We ran DFT-HSE06 on interstitial oxygen near the interface of SiO₂ with Si₀.₇₅Ge₀.₂₅(110) pseudomorphically strained to Si (3.3 Å deep in the amorphous SiO₂ measured from interface #1, number of Si bonds 2 for charge 0 e and 2 for charge -2 e) (remark: one site in one model; its rebonding leaves an atom further out short of a bond; this method missed its lab check) and found that its isotropic Si-29 hyperfine coupling constant of the atom with the largest spin density, charge state -1 is -297.5 MHz.
When the complex formed by a substitutional Ge impurity at the Al site and a substitutional Mg impurity at the Al site in alpha-aluminum(III) oxide (R3̄c) (charge +1, spin 1/2, about C1 symmetry, nucleus: O with 3 Al at 1.85 to 2.22 Å and 1 Mg at 2.01 Å, with the most spin) is calculated with DD-PBE0 on HSE06 geometries (remark: HSE06, which gave the structure, may spread the hole too far), the ¹⁷O isotropic hyperfine coupling constant is -46.2 MHz, the ¹⁷O dipolar hyperfine coupling T (A∥ = a_iso + 2T) is -116 MHz, the ¹⁷O C_Q is -13.8 MHz and the spin density integrated over the atom's Voronoi cell is 0.744 electrons.
When the complex formed by a substitutional Na impurity at the Mg site and a vacant O site in MgO (magnesium monoxide) (charge +1, atom: Na with 5 O at 2.17 to 2.21 Å, part of the defect) is calculated with DFT-r2SCAN, the QTAIM atomic charge of Na in the ground state is 0.81 e.
We ran DFT-PBEsol on Se-substituted polar orthorhombic HfO₂ (Pca2_1) with Se on 1.56% of the anion sites (zero stress, Hf₃₂O₆₃Se supercell, homogeneous switching with the polar and spacer layers exchanging roles) (remark: not checked against measurements) and found that its energy barrier to polarisation reversal, ΔE_b is 75.7 meV per formula unit, its reaction energy of polarization switching, E_final − E_initial, without dopant rearrangement is 25.5 meV per formula unit and its P_sp (half the switching charge along c) is 52.8 μC/cm2.
When the N vacancy at the threading edge (a-type) dislocation in GaN (P63mc) (Burgers vector 1/3⟨11-20⟩, line along [0001], glide plane (1-100), core structure: 8 ring, one defect per 10.4 Å of line) is calculated with HSE06 on r2SCAN geometries (remark: not checked against measurements), the equilibrium charge state q at the dislocation core for E_F = E_VBM + E_g/2 is 1 e, the equilibrium charge state q in the bulk for E_F = E_VBM + E_g/2 is 1 e, the +1/-1 charge-state transition energy at the dislocation core, referenced to the bulk valence band edge is 1.81 eV, the (+3/+1) transition level above the bulk valence band maximum for the defect in bulk material is 0.42 eV and the (+1/0) transition level above the bulk valence band maximum for the defect in bulk material is 3.10 eV.
We ran LAK on r2SCAN geometries on an O atom (bonded to 1 In and 2 Zn; 3.25 Å from the defect) at interstitial H (charge -1; as a hydroxyl; nearest metals Zn at 2.5 Å, Zn at 2.5 Å, In at 2.6 Å, In at 2.9 Å and In at 3.1 Å) in amorphous indium-zinc oxide (1:1 In:Zn) (remark: such values missed their lab check; a learned potential made the glass; it may ionize in a larger cell; metals trap two of the electrons, and in HSE06 such forms are almost never as stable as charge +1; includes a lasting rearrangement of the glass) and found that its electric quadrupole coupling constant C_Q of the O-17 nucleus is 4.80 MHz.
We ran rev-vdW-DF2 on an ordered monolayer of the sulfonic acid C8H18O3S (R-SO3H → RSO3* + ½ H2, R = octyl) on bare NiAl(110) (3.46 molecules per nm², 2 per cell) and found that its number of gauche dihedrals in the tail chains is 0 per cell, its avg. no. of bonds to substrate is 2 per molecule and its average length of the bonds between the molecule's oxygen and surface aluminum is 1.92 Å.
We ran LAK on r2SCAN geometries on an O atom (bonded to 2 Ga and 1 Zn at 1.83 to 1.93 Å) in amorphous In-Ga-Zn oxide (In:Ga:Zn = 1:4:1) (defect-free, quenched sample 6) (remark: such values missed their lab check; a learned potential made the glass) and found that its electric quadrupole coupling constant C_Q of the O-17 nucleus is 5.44 MHz.
We ran a mean-field microkinetic model on r2SCAN+rVV10//rev-vdW-DF2 (worse than guessing on published processes) on thermal ALD of Ni2Al3 on Al-terminated Ni2Al3(10-11) from Ni(tmeda)Cl2, then Al(N(CH3)2)3, then H2 (doses: 10 Pa for 2 s then 100 Pa for 10 s then 100 Pa for 10 s, with 5 s purges, tmeda: tetramethylethylenediamine) (remark: this model missed its lab check; the precursor already loosens a ligand as it lands; the model has no sink for the precursor's carbon, so any that stays limits growth; the precursor may be bound too weakly, as this method favours another spin; no growth of Ni2Al3, with solid C favoured; that may be false, as this functional puts deposition too far uphill) and found that its net growth per cycle of aluminum at a deposition temperature of 200 °C is 0.00 atoms/nm² and its net growth per cycle of nickel at a deposition temperature of 200 °C is 0.00 atoms/nm².
We ran PBEsol ΔSCF on HSE06 geometries on an added In atom (bonded to 5 O at 2.02 to 2.32 Å; 2.1 Å into the amorphous Al2O3 from the interface) at In on Al's site (charge 0; 2.1 Å into the amorphous Al2O3 from the interface) in a stack of all-amorphous Al₂O₃-on-InGaZn₄O₇ stack (remark: atoms' shifts narrowly missed their lab check; one small model of the interface; includes this model's interface dipole) and found that its ΔE_B(In 3d) referenced to the average line position inside the a-InGaZn₄O₇ layer without the defect is 0.36 eV, its initial-state contribution to the In 3d core-level shift relative to the mean line position inside defect-free amorphous InGaZn₄O₇ is 0.06 eV and its final-state contribution to the In 3d core-level shift relative to the mean line inside defect-free amorphous InGaZn₄O₇ is 0.30 eV.
When Sn_Ga near the a-HfO₂/a-InGaZnO₄ interface (z = 1.2 Å into amorphous InGaZnO₄, with z = 0 at interface 1) is calculated with DFT-r2SCAN (remark: one site in one model; one charge is only metastable; includes a wider rearrangement of the stack; an unsure charge correction; the same calculation in HSE06 missed its lab check), the E(+1/0) − E_V, with E_V of amorphous InGaZnO₄ is 3.93 eV and the E(+1/-1) − E_V, with E_V of amorphous InGaZnO₄ is 2.75 eV.
We ran DD-PBE0 on HSE06 geometries on a substitutional Au impurity at the Sn site in rutile tin(IV) oxide (charge 0, spin 1/2, about C2h symmetry, nucleus: Au with 6 O at 2.01 to 2.20 Å, part of the defect and with the most spin) and found that its spin density integrated over the atom's Voronoi cell is 0.418 electrons.
When N on O's site near the interface of amorphous Al2O3 on amorphous In3GaZn2O8 (6.9 Å into the amorphous In3GaZn2O8 from interface 1, at a site bonded to 1 Ga + 1 In + 2 Zn, Fermi level at the VBM of amorphous In3GaZn2O8, against N2 molecules and O2 molecules) is calculated with HISS (remark: one site in one model; includes a wider rearrangement of the stack; not converged with the cell's size; not checked against measurements), the formation energy for a defect charge of +5 is -6.67 eV, the formation energy for a defect charge of +3 is -2.60 eV, the formation energy for a defect charge of +2 is -0.31 eV and the formation energy for a defect charge of +1 is 2.31 eV.
When the dissociation of adsorbed CH₂ into adsorbed CH and H on the Si/Ti-terminated Ti₅Si₃(0001) surface is calculated with harmonic transition-state theory on optB88-vdW//rev-vdW-DF2 (remark: the same calculation in rev-vdW-DF2 missed its lab check on barriers; the program warned about an electronic state), the log10 k_fwd (s⁻¹) at 200 °C is 7.8, the log10 k_fwd (s⁻¹) at 300 °C is 8.7, the log10 k_fwd (s⁻¹) at 400 °C is 9.3 and the base-10 logarithm of the per-site reverse rate constant in s⁻¹ at 300 °C and unit coverages is -0.6.
When P-AlSe/SnS₂ with GaSe-type AlSe above SnS₂, AbC AbbA stacking (bottom-up stacking notation, uppercase anions, strained into a commensurate 1×1 cell) is calculated with optB86b-vdW (remark: not checked against measurements; sensitive to the choice of valence shells), the perpendicular distance between facing atomic planes of neighbouring layers is 3.072 Å.
When an ordered monolayer of the thiol C11H25NS (R-SH → RS* + ½ H2, R = 11-aminoundecyl) on bare Ta(110) (5.21 molecules per nm², 2 per cell) is calculated with rev-vdW-DF2 (remark: this kind of calculation missed its lab check; such changes were mostly too negative), the overlayer-induced change in work function ΔW is -2.12 eV.
When amorphous indium gallium oxide (1:5 In:Ga) with one O replaced by N (O site with O–Ga bonds of 1.84, 1.91 and 1.95 Å before defect formation, ε_F at the CBM, μ = ½E(N₂) and ½E(O₂)) is calculated with HISS (remark: a learned potential made the glass; not checked against measurements, and a related check on crystals missed; a single hole may be bound too weakly; one site in one model), the energy of formation for charge state 0 is 4.59 eV.
We ran rev-vdW-DF2 on the dissociation of adsorbed SiCl₃CH₃ into adsorbed SiCl₂CH₃ and Cl on Mo/Si-terminated tetragonal MoSi₂(110) (remark: the saddle has no imaginary mode on a rigid slab) and found that its Si-Cl bond length in the transition state (breaking bond) is 3.73 Å, its net charge on the adsorbate at the saddle point (Bader partitioning) is -1.09 e and its ΔE_ZPE‡ for the forward reaction is -0.02 eV.
We ran DFT-r2SCAN on the nearest metal to an H on metal at an O vacancy holding one H (charge +1) in amorphous indium gallium zinc oxide with an atomic ratio of In:Ga:Zn = 4:1:1 (remark: such values missed their lab check; a learned potential made the glass) and found that its gallium-71 quadrupolar coupling magnitude C_Q averaged across 6 sites where the atom is gallium is 17.4 MHz, its smallest magnitude of the ⁷¹Ga quadrupole coupling constant C_Q over 6 sites where the metal is Ga is 9.0 MHz, its absolute ⁷¹Ga C_Q (highest of 6 sites where that metal is Ga) is 29.0 MHz and its 1σ dispersion of the absolute quadrupole coupling constant C_Q of gallium-71 over 6 sites occupied by gallium is 8.3 MHz.
When gaseous SePh2 (name: diphenylselenium) is calculated with binary-encounter-Bethe (BEB) theory on G0W0 levels//ωB97X-D3(BJ) (remark: not checked against measurements), the k_iz (Maxwellian, T_e = 2 eV) is 1.5e-15 m³/s, the k_iz (Maxwellian, T_e = 3 eV) is 9.9e-15 m³/s, the k_iz (Maxwellian, T_e = 5 eV) is 5.4e-14 m³/s and the k_iz (Maxwellian, T_e = 10 eV) is 2.5e-13 m³/s.
When a substitutional Hg impurity at the Si site in β-trisilicon tetranitride (P6₃/m) (charge -1, spin 1/2, about Cs symmetry, nucleus: Si with 4 N at 1.66 to 1.75 Å, 4.17 Å from the atom with the most spin, mean of 2 alike) is calculated with r2SCAN on HSE06 geometries, the spin density integrated over the atom's Voronoi cell is 0.003 electrons.
When a Zr atom (in C11H24N3Zr; bonded to 3 N and 2 C, and to 2 O of the surface) of reacted ZrCp(NMe2)3 (turned into C11H24N3Zr (with H from the slab, on Hf and O)) on (001)-oriented monoclinic HfO₂ after surface hydroxylation (7.6 × 10¹⁴ OH/cm² in bridging sites) (θ = 0.95 nm⁻²) is calculated with r2SCAN+rVV10 (remark: other products may be lower), the Δz above the uppermost heavy atom of the adsorbate-free surface is 1.6 Å.
We ran DD-r2SCAN on Li on Ga's site next to a vacancy of O in beta-Ga2O3 (C2/m) (on the O site with 3 Ga neighbours at a mean 1.91 Å and the Ga site with 6 O neighbours at a mean 2.00 Å, net spin 1 μB at charge -1 and 0 μB at charge -2, in a metastable form at charge -2) (remark: one charge is never the lowest (negative U); one vibration describes it poorly; the host also self-traps holes; such barriers missed their lab check, and real ones can be far lower) and found that its Marcus barrier for hole capture in charge state -2 is 1.01 eV.
When the gas-phase oxidative addition of H₂S to Mo(CO)₅ to form MoH(SH)(CO)₅ is calculated with transition-state theory with Eckart tunneling on ωB97M-V//ωB97X-D3(BJ) (remark: this method missed its lab check on rates; overstated, as the saddle lies below the reactants; may be far slower at low pressure), the log10(k_∞/k_coll) at 100 °C is -3.6, the log10(k_∞/k_coll) at 200 °C is -3.6, the log10(k_∞/k_coll) at 300 °C is -3.6 and the log10(k_∞/k_coll) at 400 °C is -3.5.